DFT results

LAK on r²SCAN geometries predicts that an O atom (bonded to 1 In, 1 Ga and 2 Zn; 3.13 Å from the defect) at interstitial H (charge -1; as a hydroxyl; nearest metals Zn at 2.5 Å, Zn at 2.6 Å, Zn at 2.7 Å, Ga at 2.8 Å and Ga at 2.8 Å) in a-InGaZnO (In:Ga:Zn = 1:3:6) (remark: such values missed their lab check; a learned potential made the glass; metals trap two of the electrons, and in HSE06 such forms are almost never as stable as charge +1) has a ¹⁷O quadrupole coupling C_Q (eQV_zz/h) of 3.15 MHz.
PBEsol predicts that wurtzite AlN doped with 33.3% In on the cation sites (single-domain (0001) epitaxial film, +1% biaxial strain, alloy modeled by one Al32In16N48 SQS) (remark: not checked against measurements) has a piezoelectric tensor component e33 of 1.47 C/m2, a piezoelectric tensor component e31 of -0.54 C/m2, a piezoelectric tensor component e15 of -0.34 C/m2 and an effective piezoelectric stress coefficient e31,f of a clamped film of -1.04 C/m2.
rev-vdW-DF2 gives CH3O adsorbed on the Si-terminated HfSi(210) surface (b < c < a) a minimum bond length from adsorbed-species oxygen to surface hafnium of 1.90 Å, a C–H bond distance in the adsorbate of 1.10 Å and a C–O bond distance in the adsorbate of 1.40 Å.
rev-vdW-DF2 predicts that the elementary step CH2CH* → C2H2* + H* on the Ru/Si-terminated (110) surface of RuSi in the CsCl structure type (remark: this method missed its lab check) has an E_TS − E_IS, with the adsorbed reactant as initial state of 0.84 eV.
HSE06 predicts that the C_O substitution in the Ru(0001)/amorphous SiO2/Ru(0001) sandwich containing 1.1 extra O per nm² (N = 10.5×10¹³ cm⁻², 1.1 Å from the electrode's outermost plane at interface 1, site with 1 Ru and 1 Si bonds) (remark: one site in one model; the defect moves or rebonds away from this site; run without spin; only its sign was checked against measurements) has a ΔΦ_B,n (> 0 when the effective work function increases) of -0.13 eV.
a collision-limit estimate on CCSD(T)//PBE0-D3(BJ) predicts that the gas-phase reaction BCl2(hmds) → BCl2 + hmds (hmds: bis(trimethylsilyl)amido) (remark: not checked against measurements) has an upper-bound log10 k(p→∞) at 200 °C, with k in s⁻¹ of -39.3, an upper-bound log10 k(p→∞) at 300 °C, with k in s⁻¹ of -28.8 and an upper-bound log10 k(p→∞) at 400 °C, with k in s⁻¹ of -21.4.
harmonic transition-state theory on r²SCAN+rVV10//rev-vdW-DF2 predicts that the reaction Al(CH3)I2(a) → Al(CH3)I(a) + I(a) on Al-terminated γ-TiAl(110) (remark: the same calculation in rev-vdW-DF2 missed its lab check on barriers; the slab's lower magnetic state isn't used) has a lg(k_fwd/s⁻¹) at 200 °C of 12.0, a lg(k_fwd/s⁻¹) at 300 °C of 12.0, a lg(k_fwd/s⁻¹) at 400 °C of 12.0, a log10 of the reverse rate coefficient in s⁻¹ per surface site at 300 °C, for unit coverages of the reacting species of 11.9 and a log10 of the reaction probability per gas-surface collision at 300 °C of 0.0.
ωB97M-V/C-PCM//B3LYP-D4 gives the aqueous cleavage of the Si-F bond of Si(OSiH3)3-F (a cluster model of fluorinated SiO2) by NH3 (3 added explicit waters, c(etchant) = 1 mol/L, along the associative path) (remark: this method missed its lab check; the change with temperature is unreliable) a log10(k_Eyring/s⁻¹) per bond at 80 °C with 1 mol/L etchant of -3.7.
PBEsol gives the step along [010] on the (100) surface of TiN (Fm-3m) (unreconstructed, one layer high, from the vicinal (301) surface with terraces 6.3 Å wide, mean over the Ti atoms with 5 neighbours within 2.53 Å) an outward displacement from the bulk position normal to the vicinal surface of -0.14 Å, a mean signed deviation of bond lengths from their bulk values of -2.0 % and a mean energy of the filled d states (E_F set to zero) of -3.58 eV.
HSE06 ΔSCF predicts that a Si atom (bonded to 4 O at 1.59 to 1.66 Å; 2.4 Å into the amorphous SiO2 from the Si/SiO2 interface at the channel's lower face) in a stack of Al2O3/SiO2/Si(001) (remark: atoms' shifts narrowly missed their lab check; one small model of the interface; the frozen core made Si's shifts 12% too large in test molecules; includes this model's interface dipole) has a ΔBE(Si 2p) vs. the mean in the Si interior of 4.08 eV.
LDA predicts that TiO2:Al,Ta (rutile, 1 Al_Ti + 1 Ta_Ti in 8 f.u.) (most stable candidate in the search, -2% biaxially strained (001) layer with Cm symmetry, rutile prototype axes with b ≥ a, monodomain at 0 K with no strain relaxation) (remark: the same calculation in r2SCAN+rVV10 missed its lab check; the cell is polar, so this may be a frozen ferroelectric's response; undoped rutile TiO2 comes out much too soft) has an effective dielectric constant perpendicular to the film plane over a ±1 MV/cm field range of 84.6, an out-of-plane ΔP at 1 MV/cm (stiffer polarity) of 7.37 μC/cm² and an energy stored per unit volume at a through-thickness field of 1 MV/cm of the stiffer polarity of 3.67 J/cm³.
transition-state theory on rev-vdW-DF2//r²SCAN+rVV10 gives the reaction Hf(NMe2)4 → HfC8H24N4* (in which the surface's N-Si bond parts; Hf(NMe2)4 = tetrakis(dimethylamido)hafnium) on a-Si3N4 surface bearing 4.3 NH2 groups and 4.3 NH groups per nm² (1.16 nm² slab cell, gas phase at 10 Pa) (remark: this method missed its lab check on sticking probabilities; its edge-sharing tetrahedra may be unusually reactive; one patch of a glass that a learned potential made; other bonds change too; the adsorbed molecule has a nearly broken bond; the slab has a lower form; with estimated vibrations) a lg(r_net / s⁻¹) per site, competing pathways excluded, T = 150 °C of -11.1, a lg(r_net / s⁻¹) per site, competing pathways excluded, T = 250 °C of -10.3, a lg(r_net / s⁻¹) per site, competing pathways excluded, T = 350 °C of -9.7 and a lg(r_net / s⁻¹) per site, competing pathways excluded, T = 450 °C of -9.2.
ωB97X-D3(BJ) gives the product-side complex on the gas-phase ligand-exchange pathway from Ti(CH3)Cl3 + AlH3 to TiHCl3 + AlH2(CH3) (total electron spin 0) a relative entropy at 298 K and 1 bar (vs. separated reactants) of -135.6 J/(mol K), a r_Ti–Al (extra reactant–reactant bond) of 2.94 Å, a Mayer bond order for the additional inter-reactant Ti-Al bond of 0.24, a r_Ti–H (extra reactant–reactant bond) of 1.77 Å, a Mayer bond order for the additional inter-reactant Ti-H bond of 0.56 and a r_Cl–Al (extra reactant–reactant bond) of 2.26 Å.
r2SCAN predicts that cleavage on the (100) plane of TaN (Fm-3m) (cut between atomic planes 2.20 Å apart, with Ta and N outermost on both sides) (remark: in r2SCAN the structure is unstable, or nearly so, even before it's strained; r2SCAN probably overstates the clean faces' magnetism) has a traction at a rigid opening displacement of 1.4 Å of 5.04 GPa, a traction at a rigid opening displacement of 1.9 Å of 5.00 GPa, a traction at a rigid opening displacement of 2.6 Å of 4.52 GPa and a traction at a rigid opening displacement of 3.6 Å of 2.22 GPa.
r2SCAN predicts that Zr(Ru) in ruthenium metal (remark: the same calculation in PBEsol missed its lab check) has a P_min, lowest principal value of the elastic dipole tensor P_ij (P > 0 for expansion) of 13.1 eV, a P_2, elastic dipole tensor eigenvalue with P_1 ≤ P_2 ≤ P_3 (positive for expansion) of 13.1 eV and a highest principal component of the elastic dipole tensor, P_max (positive for expansion of the host) of 17.6 eV.
transition-state theory with Eckart tunneling on ωB97M-V//ωB97X-D3(BJ) gives the gas-phase reaction H2O + Si(NH2)4 → NH3 + Si(OH)(NH2)3 (second reactant: a molecular model of an amino group; surface modeled: silicon nitride) (remark: not checked against measurements) a log10 of the per-collision reaction probability at 100 °C in the high-pressure limit of -14.5, a log10 of the per-collision reaction probability at 200 °C in the high-pressure limit of -12.4, a log10 of the per-collision reaction probability at 300 °C in the high-pressure limit of -10.9 and a log10 of the per-collision reaction probability at 400 °C in the high-pressure limit of -9.9.